* aqueous Si-O scission with HF2⁻ as the etching species (Si(OH)3-OSi(OH)3 cluster for SiO2), no further explicit waters, etchant at 1 mol/L, associative path: ωB97M-V/SMD//B3LYP-D4 (remark: this method missed its lab check; with so few waters the separated reactants lie too high, so the etchant seems too reactive) largest free energy barrier at 25 °C measured from the reactants or any preceding minimum 43.9 kJ mol⁻¹, decadic logarithm of the Eyring–Polanyi rate per bond in s⁻¹ at 25 °C with etchant at 1 mol dm⁻³ 5.1, log10 of the dilute-limit bimolecular TST rate constant per bond in M⁻¹ s⁻¹ at 25 °C 8.7
* wet-etch step in which HF and H3O⁺ in water jointly break the Ge-O bond of the GeO2 cluster model GeF3-OGe(OH)3, 3 additional explicit water molecules, 1 M preassociated etchant, associative pathway: ωB97M-V/SMD//B3LYP-D4 (remark: this method missed its lab check) largest free energy barrier at 25 °C measured from the reactants or any preceding minimum 40.6 kJ mol⁻¹, decadic logarithm of the Eyring–Polanyi rate per bond in s⁻¹ at 25 °C with the pre-formed etchant complex at 1 mol dm⁻³ 5.7
* the aqueous cleavage of the Si-N bond of Si(NHSiH3)2(NH2)-NH2 (a cluster model of silicon nitride) by OH⁻, 3 further explicit waters, etchant at 1 mol/L, associative path: r2SCAN-D4/SMD//B3LYP-D4 (remark: this method missed its lab check; ωB97M-V's Si-N barriers are far below those from measured etch rates) largest free energy barrier at 25 °C measured from the reactants or any preceding minimum 56.6 kJ mol⁻¹, decadic logarithm of the Eyring–Polanyi rate per bond in s⁻¹ at 25 °C with etchant at 1 mol dm⁻³ 2.9
* aqueous-phase Ge–Ge cleavage reaction of Ge(GeH3)(OH)2-GeH3 (a cluster model for Ge) with F⁻, direct reaction in 1 M etchant without forming an adduct, 3 extra explicit solvent waters: ωB97M-V/C-PCM//B3LYP-D4 (remark: this method missed its lab check; ωB97M-V's barriers for Ge and SiGe are far above those from measured etch rates) largest free energy barrier at 25 °C measured from the reactants or any preceding minimum 99.1 kJ mol⁻¹, decadic logarithm of the Eyring–Polanyi rate per bond in s⁻¹ at 25 °C with etchant at 1 mol dm⁻³ -4.6
* the aqueous cleavage of the Sn-N bond of Sn(OH)3-NHSn(OH)3 (a cluster model of the oxidised surface of a nitride of Sn) by HF, 3 further explicit waters, etchant at 1 mol/L, a path on which the metal first binds the new group: LC-ωPBE-D3(BJ)/SMD//B3LYP-D4 (remark: this method missed its lab check; the metal has fewer neighbors than in many solids, so may react far more easily than its film; the metal may hold too few waters; ωB97M-V's barriers on metals are below measured ones; forms with a further bridge, which can be much lower, were left out) largest free energy barrier at 25 °C measured from the reactants or any preceding minimum 57.4 kJ mol⁻¹, decadic logarithm of the Eyring–Polanyi rate per bond in s⁻¹ at 25 °C with etchant at 1 mol dm⁻³ 2.7
* silicon–oxygen bond rupture by the combined action of HF and HCl in water for the Si(OSiH3)2(CH3)–OSiH3 cluster representing a low-k organosilicate, 3 additional explicit water molecules, 1 M preassociated etchant, associative pathway: PBE0-D3(BJ)/SMD//B3LYP-D4 (remark: this method missed its lab check) largest free energy barrier at 25 °C measured from the reactants or any preceding minimum 85.5 kJ mol⁻¹, decadic logarithm of the Eyring–Polanyi rate per bond in s⁻¹ at 25 °C with the pre-formed etchant complex at 1 mol dm⁻³ -2.2
* the aqueous cleavage of the Si-O bond of Si(OH)3-OB(OH)3⁻ (a cluster model of borosilicate glass) by acid hydrolysis with H3O⁺, 3 further explicit waters, etchant at 1 mol/L, associative path: r2SCAN-D4/SMD//B3LYP-D4 (remark: this method missed its lab check) largest free energy barrier at 25 °C measured from the reactants or any preceding minimum 62.0 kJ mol⁻¹, decadic logarithm of the Eyring–Polanyi rate per bond in s⁻¹ at 25 °C with etchant at 1 mol dm⁻³ 1.9
* oxidative attack of H2O2 on the Ge–Si bond of the GeH(SiH3)F–SiH3 cluster model of SiGe in water, 3 additional explicit water molecules, 1 M etchant, stepwise oxidation: LC-ωPBE-D3(BJ)/SMD//B3LYP-D4 (remark: this method missed its lab check; ωB97M-V's barriers for Ge and SiGe are far above those from measured etch rates) largest free energy barrier at 25 °C measured from the reactants or any preceding minimum 127.0 kJ mol⁻¹, decadic logarithm of the Eyring–Polanyi rate per bond in s⁻¹ at 25 °C with etchant at 1 mol dm⁻³ -9.5